Computed values

With DFT (r2SCAN), we obtain for In 3d core electrons in tetragonal Ba3In2O6 (I4/mmm) (reference: indium, in space group 139) a binding energy with respect to the top of the valence band of 442.86 eV, a binding energy shift ΔEB of -1.04 eV, an initial-state shift of -2.57 eV and a screening correction to the initial-state core-level shift of 1.54 eV.
Calculations on Sn 3d5/2 core electrons in ordered inverse spinel zinc orthostannate (P4122) with hybrid DFT (HSE06) yield a binding energy with respect to the top of the valence band of 481.06 eV.
With DFT (r2SCAN), we obtain for Ta 4f core electrons in hexagonal lanthanum heptatantalate (P-6c2) (reference: tantalum, in space group 229) a binding energy with respect to the top of the valence band of 23.61 eV, a binding energy shift ΔEB of 2.01 eV, an initial-state shift of 0.31 eV and a screening correction to the initial-state core-level shift of 1.70 eV.
With r²SCAN+U, we obtain for Ca 2p3/2 core electrons in rhombohedral CaNi4O8 (R-3m) a binding energy with respect to the top of the valence band of 346.91 eV.
With DFT (r2SCAN), we obtain for Ca 2p core electrons in β-dicalcium silicate (P21/c) (reference: calcium, in space group 225) a binding energy with respect to the top of the valence band of 344.47 eV, a binding energy shift ΔEB of -1.73 eV, an initial-state shift of -4.58 eV and a screening correction to the initial-state core-level shift of 2.86 eV.
With hybrid DFT (HSE06), we obtain for In 3d5/2 core electrons in cubic In3GaSb4 (P-43m) a binding energy with respect to the top of the valence band of 441.51 eV.
With hybrid DFT (HSE06), we obtain for O 1s core electrons in monoclinic barium bismuthate (C2/m) a binding energy with respect to the top of the valence band of 527.51 eV.
With DFT (r2SCAN), we obtain for P 2p core electrons in cubic In4As3P (P-43m) (reference: CoP, in space group 62) a binding energy with respect to the top of the valence band of 127.79 eV, a binding energy shift ΔEB of -1.71 eV, an initial-state shift of -1.92 eV and a screening correction to the initial-state core-level shift of 0.21 eV.
With hybrid DFT (HSE06), we obtain for W 4f7/2 core electrons in 2H-tungsten ditelluride a binding energy with respect to the top of the valence band of 31.31 eV.
With DFT (r2SCAN), we obtain for Te 3d core electrons in trigonal tellurium (reference: NiTe2, in space group 164) a binding energy with respect to the top of the valence band of 572.94 eV, a binding energy shift ΔEB of 0.32 eV, an initial-state shift of 0.03 eV and a screening correction to the initial-state core-level shift of 0.29 eV.
Calculations on the O 1s core level of Ca4Ti3O10 (Pbca) (reference: IrO2, in space group 136) with DFT (r2SCAN) yield a binding energy with respect to the top of the valence band of 527.46 eV, a binding energy shift ΔEB of -2.54 eV, an initial-state shift of -3.80 eV and a screening correction to the initial-state core-level shift of 1.26 eV.
Calculations on the Se 3d5/2 core level of Ge(SeO3)2 (P21/c) with hybrid DFT (HSE06) yield a binding energy with respect to the top of the valence band of 55.48 eV.
Calculations on Sn 3d5/2 core electrons in A-site-ordered perovskite SrCu3Sn4O12 with hybrid DFT (HSE06) yield a binding energy with respect to the top of the valence band of 481.26 eV.
Calculations on the O 1s core level of rhombohedral LaGaO3 (R-3c) with hybrid DFT (HSE06) yield a binding energy with respect to the top of the valence band of 526.40 eV.
With hybrid DFT (HSE06), we obtain for the F 1s core level of CrF3 (R-3c) a binding energy with respect to the top of the valence band of 680.94 eV.
With DFT (r2SCAN), we obtain for Si 2p core electrons in stannite-type Cu2HgSiTe4 (reference: silicon, in space group 227) a binding energy with respect to the top of the valence band of 100.40 eV, a binding energy shift ΔEB of 1.61 eV, an initial-state shift of 1.90 eV and a screening correction to the initial-state core-level shift of -0.30 eV.
With DFT (r2SCAN), we obtain for Se 3d core electrons in monoclinic bismuth diselenide (C2/m) (reference: 2H-NbSe2, in space group 194) a binding energy with respect to the top of the valence band of 53.56 eV, a binding energy shift ΔEB of 0.46 eV, an initial-state shift of 0.31 eV and a screening correction to the initial-state core-level shift of 0.14 eV.
Calculations on B 1s core electrons in c-boron nitride (reference: ZrB2, in space group 191) with DFT (r2SCAN) yield a binding energy with respect to the top of the valence band of 188.78 eV, a binding energy shift ΔEB of 0.88 eV, an initial-state shift of -1.01 eV and a screening correction to the initial-state core-level shift of 1.90 eV.
With r²SCAN+U, we obtain for the O 1s core level of γ-MnO2 (C2/m) a binding energy with respect to the top of the valence band of 528.47 eV.
Calculations on Ge 3d core electrons in monoclinic Ag4HgGe2S7 (Cc) (reference: germanium, in space group 227) with DFT (r2SCAN) yield a binding energy with respect to the top of the valence band of 30.05 eV, a binding energy shift ΔEB of 0.69 eV, an initial-state shift of 0.45 eV and a screening correction to the initial-state core-level shift of 0.24 eV.
Calculations on Bi 4f core electrons in monoclinic BiSbTe3 (P2/m) (reference: bismuth, in space group 166) with DFT (r2SCAN) yield a binding energy with respect to the top of the valence band of 157.68 eV, a binding energy shift ΔEB of 0.68 eV, an initial-state shift of 0.62 eV and a screening correction to the initial-state core-level shift of 0.06 eV.
With hybrid DFT (HSE06), we obtain for Ge 3d5/2 core electrons in orthorhombic SnGe3O8 (Immm) a binding energy with respect to the top of the valence band of 28.81 eV.
With DFT (r2SCAN), we obtain for the O 1s core level of ZrV2O7 (Pa-3) (reference: IrO2, in space group 136) a binding energy with respect to the top of the valence band of 527.81 eV, a binding energy shift ΔEB of -2.19 eV, an initial-state shift of -3.50 eV and a screening correction to the initial-state core-level shift of 1.31 eV.
With hybrid DFT (HSE06), we obtain for the O 1s core level of Ca3Ti2O7 (Cmc21) a binding energy with respect to the top of the valence band of 526.07 eV.